DFT results

Formula & Symmetry & Case & Theory & Magnetic moment [μB per atom] \\
\hline
monoclinic CoNiO$_{2}$ & P2/m & (100) biaxial strain, ε = +0.8% & AM05 & 0.00 \\